Calculated properties

When a freestanding anatase-phase (I41/amd) TiO$_{2}$ nanosheet with (100) faces and 8 cation layers (at +2% biaxial strain, bare) is calculated with one-shot HSE06 on r2SCAN+rVV10 orbitals and geometries (remark: not checked against measurements; the k-mesh can miss a band edge), the ionisation energy (mean of both faces) is 8.09 eV.
We ran rev-vdW-DF2 on r2SCAN+rVV10 geometries on one Ar atom in glassy HfSiO$_{4}$ (at one cell's lowest site, centred 2.76 Å from the nearest atom of the undisturbed glass, closest contact Ar to O 2.81 Å) (remark: not checked against measurements; a learned potential made the glass) and found that its solution energy (from the free gas, negative if bound) is 0.13 eV.
We ran rev-vdW-DF2 on an ordered monolayer of the sulfonic acid C4H10O3S (R-SO3H → RSO3* + ½ H2, R = butyl) on bare W(110) (4.04 molecules per nm², 2 per cell) (remark: this kind of calculation missed its lab check) and found that its monolayer thickness (from the uncoated surface's top atom to the molecules', not counting H) is 7.1 Å.
We ran PBE0-D3(BJ)/SMD//B3LYP-D4 on the aqueous cleavage of the Sn-O bond of Sn(OH)3-OSn(OH)2CH3 (a cluster model of a tin-oxo resist) by acid hydrolysis with H3O⁺ (3 further explicit waters, etchant at 1 mol/L, hydrolysis) (remark: this method missed its lab check; includes the metal's uptake of water; the metal may hold too few waters; forms with a further bridge, which can be much lower, were left out) and found that its Gibbs energy of the reactant complex relative to the separated reactants (25 °C) is -45.3 kJ/mol, its Gibbs energy of the transition state relative to the separated reactants (Sn-O breaks, 25 °C) is 4.4 kJ/mol and its Gibbs energy of the product complex relative to the separated reactants (25 °C) is -31.3 kJ/mol.
When gaseous MnI(CO)5⁻ (anion of: pentacarbonyliodomanganese) is calculated with ωB97M-V//ωB97X-D3(BJ), the ground-state spin multiplicity is 2.
We ran r2SCAN+rVV10 on dicarbonyl(methylcyclopentadienyl)(nitrosyl)molybdenum adsorbed on TiN(111) with θ(O) = 1 at the next N sites and θ(H) = 1/3 on top of the O (0.93 nm² cell) and found that its shortest distance from the molecule's O to the surface's H is 1.86 Å and its net Bader charge of the adsorbed molecule is 0.02 e.
We ran harmonic transition-state theory on r2SCAN+rVV10//rev-vdW-DF2 on the reaction MoCp(CO)2(NO)* + O* → Mo(CO)2(NO)* + cyclo[CH(O)CHCHCHCH]* on Mo(110) (remark: the same calculation in rev-vdW-DF2 missed its lab check on barriers; the path may rise further; only an estimate, as no saddle converged) and found that its log10 of the forward rate constant in s⁻¹ (200 °C, per site at unit coverages) is -40.3, its log10 of the forward rate constant in s⁻¹ (300 °C, per site at unit coverages) is -30.8, its log10 of the forward rate constant in s⁻¹ (400 °C, per site at unit coverages) is -24.1 and its log10 of the backward rate constant in s⁻¹ (300 °C, per site at unit coverages) is -15.1.
We ran rev-vdW-DF2 on Al(N(CH3)2)3* + RhCl(PF3)2* → Al(N(CH3)2)3Cl* + Rh(PF3)2* on the Al/Rh-terminated RhAl(110) surface (remark: this method puts whole depositions too far uphill) and found that its reaction energy (each species adsorbed separately) is -0.65 eV.
We ran ωB97M-V//ωB97X-D3(BJ) on the gas-phase DEA pathway from C$_{2}$F$_{5}$CN to the fragment anion CF$_{3}$⁻ and its neutral counterpart CF$_{2}$CN (parent molecule: pentafluoropropionitrile) (remark: not checked against measurements) and found that its thermochemical threshold energy at 0 K is 1.90 eV.
When one NO molecule in Si$_{40}$O$_{40}$N$_{18}$C$_{10}$H$_{14}$ model of amorphous SiOCN with 11 at.% hydrogen (at one cell's bottleneck, in a ring of 7 Si, 2 N and 5 O atoms, centred 1.8 Å from the nearest atom of the undisturbed glass, closest contact N to O 2.40 Å, at the transition state) is calculated with r2SCAN+rVV10 (remark: the glass is a bond-switching model; the search can miss sites where the gas takes an electron or reacts), the harmonic wavenumber of the guest with the glass held still (highest mode) is 1950 cm-1, the harmonic wavenumber of the guest with the glass held still (2nd highest mode) is 380 cm-1, the harmonic wavenumber of the guest with the glass held still (3rd highest mode) is 260 cm-1, the harmonic wavenumber of the guest with the glass held still (4th highest mode) is 200 cm-1 and the harmonic wavenumber of the guest with the glass held still (5th highest mode) is 170 cm-1.
We ran r²SCAN on N_O in low-density a-InGaZnO$_{4}$ (5.24 g/cm³) (at an O site originally bonded to Ga at 1.86 Å, Ga at 1.90 Å, Zn at 2.03 Å, Zn at 2.27 Å) (remark: a learned potential made the glass; not checked against measurements, and a related check on crystals missed; one site in one model) and found that its reaction energy of filling the O vacancy (negative if favourable) (from ½N2, charge 0 when empty and -1 when filled, Fermi level at the conduction band minimum) is -0.69 eV and its reaction energy of filling the O vacancy (negative if favourable) (from ½N2, charge +2 when empty and -1 when filled, Fermi level at the conduction band minimum) is -0.01 eV.
We ran r²SCAN on InP (space group F-43m) doped with 7.3×10²⁰ cm⁻³ Te occupying 3.7% of the P sublattice (periodic array of neutral dopants, at the undoped r2SCAN+rVV10 lattice, no spin-orbit coupling) (remark: not checked against measurements) and found that its band velocity relative to the undoped band's (corrected for the array's band folding, at the Fermi surface) is 1, its spectral weight kept by the unfolded band (at the Fermi surface) is 97 %, its share of the band on Te (at the Fermi surface) is 1.5 % and its share of the band on the replaced atom before doping (at the Fermi surface) is 1.4 %.
When a vacancy of O at the 180° domain wall on (10-10) in wurtzite ZnO (the zigzag inversion boundary IDB*, charge +2, one defect per 201 Å² of wall, wall moving held flat) is calculated with r2SCAN on r2SCAN+rVV10 geometries (remark: not checked against measurements), the barrier for the same area of wall without the defect is 2.891 eV.
We ran GGA-PBEsol on the band of the Si-H stretch of SiH3 bonded to C (the lower in wavenumber of 2 such; 2 modes per cell) at the reacting site after the step SiH4(g) → SiH3* + H* (at the two atoms of one dimer (bare Si and bare C)) on clean 2×1-reconstructed Si(001) surface (2.4 nm² cell) (remark: the product may have lower forms) and found that its mean length of the stretching bonds is 1.502 Å.
We ran r2SCAN+rVV10 on the reaction Si-O + H2O → Si-OH + H-O of one molecule with one Si-O bond in glassy MgSiO$_{3}$ (at one 1.55 Å bond picked for a low transition state, with the attacked Si bonded to 4 O, and the leaving O to 1 Si and 1 Mg at an angle of 151° to the bond) (remark: this method missed its lab check on reaction energies; a learned potential made the glass; other bonds change too; the search is unsure in glasses with a metal; the attacked bond doesn't fully break) and found that its reaction energy (from the free gas and the empty glass, negative if favourable) is -0.40 eV.
When the Al(CH$_{3}$)$_{2}$BrCl* + TiBr$_{3}$* ⟶ Ti(CH$_{3}$)Br$_{3}$* + Al(CH$_{3}$)BrCl* step at the Al-terminated γ-TiAl (110) slab is calculated with rev-vdW-DF2 (remark: this method missed its lab check; only an estimate, as no saddle converged; further bonds break past the saddle), the activation barrier from the separately adsorbed reactants is 0.78 eV.